When substitutional tungsten on the silicon site in 4H-SiC (space group P6_3mc, No. 186) (at the k site of Si, total magnetic moment 0 μ_B for q = +2 and 1 μ_B for q = +1) is calculated with DFT-HSE06 (remark: such barriers missed their lab check, and real ones can be far lower), the ΔE_b for e⁻ capture (Marcus), initial charge state +2 is 2.36 eV, the classical barrier for hole capture at charge state +1 (configuration-coordinate diagram) is 0.36 eV and the Marcus activation energy for hole capture by the defect in charge state +1 is 0.37 eV.

When substitutional technetium on the hafnium site in monoclinic HfO2 (space group P2_1/c, No. 14) (total spin moment of 2 μB in the +1 charge state and 3 μB in the 0 charge state) is calculated with DFT-HSE06 (remark: such barriers missed their lab check, and real ones can be far lower), the ΔE_b for e⁻ capture (Marcus), initial charge state +1 is 0.94 eV.

We ran HISS on an iron substitutional in Si-I (total spin moment of 3 μB in the +1 charge state and 4 μB in the 0 charge state) (remark: a lower electronic state was found; the spin is unsure; such barriers missed their lab check, and real ones can be far lower) and found that its Marcus activation energy for hole capture by the defect in charge state 0 is 0.02 eV.

When Ga on N's site in wurtzite GaN (space group P63mc) (net spin 2 μB at charge 0 and 1 μB at charge -1) is calculated with DFT-HSE06 (remark: such barriers missed their lab check, and real ones can be far lower), the ΔE_b for e⁻ capture (Marcus), initial charge state 0 is 0.00 eV and the Marcus activation energy for hole capture by the defect in charge state -1 is 2.09 eV.

We ran DD-r2SCAN on a silicon-on-nitrogen antisite in β-Si3N4 (N site, CN = 3 (Si), d_avg = 1.73 Å, M = 0 μB (q = +1), 1 μB (q = 0)) (remark: one charge is never the lowest (negative U); other motions may carry the capture; such barriers missed their lab check, and real ones can be far lower) and found that its Marcus activation energy for hole capture by the defect in charge state 0 is 1.31 eV.

When substitutional beryllium on the aluminum site next to a missing aluminum atom in wurtzite AlN (total spin moment of 0 μB in the -2 charge state and 1 μB in the -3 charge state) is calculated with HISS (remark: the spin is unsure; may be a broken-symmetry spin state; the pair isn't bound at some charges; such barriers missed their lab check, and real ones can be far lower), the Marcus activation energy for hole capture by the defect in charge state -3 is 1.63 eV.

We ran DD-r2SCAN on substitutional yttrium on the silicon site in alpha-quartz SiO2 (total spin moment of 1 μB in the 0 charge state and 0 μB in the -1 charge state) (remark: it has rearranged away from the named sites; one vibration describes it poorly; such barriers missed their lab check, and real ones can be far lower) and found that its ΔE_b for e⁻ capture (Marcus), initial charge state 0 is 2.39 eV and its Marcus activation energy for hole capture by the defect in charge state -1 is 0.12 eV.

When S on O's site in bixbyite In2O3 (space group Ia-3) (net spin 0 μB at charge +6 and 1 μB at charge +5) is calculated with DD-r2SCAN (remark: it has rearranged away from the named sites; the same atoms are lower as another defect; a lower electronic state was found; one charge is never the lowest (negative U); an unsure charge correction; one vibration describes it poorly; the host also self-traps holes; from an extrapolated curve; such barriers missed their lab check, and real ones can be far lower), the Marcus activation energy for hole capture by the defect in charge state +5 is 0.10 eV.

We ran HISS on substitutional ruthenium on the zirconium site in monoclinic ZrO2 (space group P2_1/c, No. 14) (total spin moment of 1 μB in the -3 charge state and 0 μB in the -4 charge state, with a metastable structure in the -3 charge state) (remark: one charge is never the lowest (negative U); a lower electronic state was found; the carrier changes its orbital on the way; one vibration describes it poorly; the host also self-traps holes; such barriers missed their lab check, and real ones can be far lower) and found that its Marcus activation energy for hole capture by the defect in charge state -4 is 1.87 eV.

When a missing aluminum atom in α-Al2O3 (space group R-3c, No. 167) (total spin moment of 3 μB in the +2 charge state and 2 μB in the +1 charge state) is calculated with DD-r2SCAN (remark: the same atoms are lower as another defect; such barriers missed their lab check, and real ones can be far lower), the Marcus activation energy for hole capture by the defect in charge state +1 is 0.00 eV.

When substitutional boron on the germanium site next to a missing silicon atom in zincblende SiGe (space group F-43m, No. 216) (ordered alloy, total magnetic moment 0 μB for q = +1 and 1 μB for q = 0) is calculated with DFT-HSE06 (remark: the carrier changes its orbital on the way; such barriers missed their lab check, and real ones can be far lower), the ΔE_b for e⁻ capture (Marcus), initial charge state +1 is 1.32 eV, the classical barrier for hole capture at charge state 0 (configuration-coordinate diagram) is 0.00 eV and the Marcus activation energy for hole capture by the defect in charge state 0 is 0.00 eV.

We ran DFT-r2SCAN on substitutional lithium on the gallium site in monoclinic Ga2O3 (6-fold O-coordinated Ga site, mean distance 2.00 Å, total magnetic moment 1 μB for q = -1 and 0 μB for q = -2, metastable configuration for q = -1) (remark: the host also self-traps holes; such barriers missed their lab check, and real ones can be far lower) and found that its Marcus activation energy for hole capture by the defect in charge state -2 is 0.03 eV.